DFT results

Crystal, Symmetry, System, Method, Remark, Result
hexagonal Sc₃PtZn₃Si₂, #189, -, DFT (r2SCAN), -, V/N 16.8 Å³/atom
La2YAlO6, R-3, -, DFT (PBEsol), -, V/N 12.9 Å³/atom
tetragonal ScTiP₂, #141, -, DFT (r2SCAN), -, phonon-limited in-plane resistivity ρ_ab at room temperature 35.07 μΩ cm; phonon-limited resistivity along the c axis at room temperature 51.56 μΩ cm; λ 0.447; electronic mean free path at room temperature 4.129 nm
orthorhombic Pd₆CuAu₂Zn₃, #65, at p = 10 GPa, DFT (r2SCAN), without LO-TO splitting, top zone-centre optical mode 244 cm^-1
tetragonal Rb₂GaH₅, #107, -, DFT (PBEsol), -, hole eff. mass (directional harmonic avg.) 0.906 m_0
orthorhombic CdSnPAs, #24, +2% (100) biaxial strain, HISS, -, calculated band gap 0.96 eV
orthorhombic Ti₃Ga, #59, -, DFT (LDA), -, formation energy -0.36 eV per atom
AgCuAl6, Fm-3m, -, DFT (r2SCAN), -, V/N 15.6 Å³/atom